Computed values

compound & symmetry & system & functional & remark & result \\
\hline
Ta2N & P-31m & Mg migration by the interstitial mechanism & optB86b-vdW on r2SCAN geometries & not checked against measurements & migration barrier (within the (001) plane) 1.08 eV; migration barrier (in all three dimensions) 1.28 eV; solution energy at the highest saddle (against bulk Mg) 8.93 eV \\
CH2CHCH/Si-covered δ-Ni2Si(100) (b < a < c, Ni-terminated, 15.3 Si/nm²) & - & A = 1.05 nm² & rev-vdW-DF2 & the surface itself rearranges & net Bader charge on the adsorbate -2.36 e; work function change on adsorption -0.43 eV; highest harmonic wavenumber of the adsorbate 2984 cm-1 \\
complex of one oxygen vacancy and 2 hydrogen atoms near the interface of amorphous SiO2 on single-layer MoS2 & - & in the amorphous SiO2, 1.8 Å away from interface 1 & r2SCAN+rVV10 & one site in one model; not checked against measurements & passivation reaction energy (negative if exothermic) exchanging atoms with H2 molecules (Fermi level at mid-gap of monolayer MoS2) -1.76 eV \\
CHCHCHCC adsorbed on Al-terminated Ni2Al3(10-11) & - & - & RPBE//rev-vdW-DF2 & the same calculation in rev-vdW-DF2 missed its lab check & formation energy (against CH4(g) and H2(g)) 6.81 eV \\
zincblende ZnS(110) surface with one H2S adsorbed per surface Zn atom and 1/3 of the molecules dissociated to SH + H & - & gain peak (mostly the S-H stretch of hydrogen-bonded SH2 bonded to Zn; the lower in wavenumber of 2 such) in the infrared difference spectrum (after less before, reacting groups only, field normal to the surface, 20 cm-1 line width) of the step S-H* + MoO2Cl2 → S-MoO2Cl* + HCl, simulation cell of 1.2 nm² & r2SCAN+rVV10 & not checked against measurements; the product may have lower forms & infrared intensity gained (per cell, as that of one line of the same height) 21 km/mol \\
CoCl2(10-14) with an extra CoCl2 formula unit & - & ligand transfer Cl* + Hhfac → hfac* + HCl, which hands hfac to the added Co atom (originally bonded to 4 Cl), cell area 1.49 nm² & RPBE//r2SCAN+rVV10 & r2SCAN+rVV10 missed its lab check on barriers; a higher saddle may lie on the way & activation barrier (from the adsorbed state) 0.29 eV; transition-state energy (relative to the separated reactants) 0.48 eV; reverse barrier (from the adsorbed products) 0.19 eV; overall barrier (largest rise from any state to a later one, desorption included) 0.48 eV \\
Ni(iPr-amd)2 adsorbed on Ni/Si-terminated NiSi(111) precovered with 2.6 H per nm² & - & 1.54 nm² cell, iPr-amd: N,N'-diisopropylacetamidinate & rev-vdW-DF2 & this method missed its lab check on clean surfaces; the layer rearranges into a higher form than its reference, and a lower one may exist & adsorption energy (negative if bound) -3.51 eV \\
pristine monoclinic ZrO2(-111) & - & C atom (bonded to 3 H and N; C-N 1.45 Å) of intact adsorbed Ti(NMe2)4, surface coverage 0.75 nm⁻² & r2SCAN on r2SCAN+rVV10 geometries & - & Bader charge of C (ground state) 0.39 e; Bader charge of C (with the core hole, counting its charge) -0.78 e; adsorbate's gain of Bader electrons with the core hole (which overstates the charge transfer) 0.17 \\